Simulation summary

When 14H-silicon carbide is calculated with GGA-PBEsol, the calculated bandgap energy is 1.70 eV. Experimentally, SiC (4H, P63mc) has a band gap of 3.23 eV (indirect).